First-principles data

4H-silicon carbide (space group P6<sub>3</sub>mc), Be–Ge defect pair (BeSi–GeSi), 4H host, defect of charge -2 at the Si site having 4 C atoms between 1.89 and 1.90 Å away; DFT (r2SCAN) (remark: such values missed their lab check); initial-state C 1s binding-energy shift from the perfect crystal (one atom 3.4 Å from the defect's centre): -0.62 eV; initial-state Si 2p binding-energy shift from the perfect crystal (mean over 4 atoms 4.0 Å from the defect's centre): -0.92 eV; initial-state Si 2p binding-energy shift from the perfect crystal (one atom 4.5 Å from the defect's centre): -0.93 eV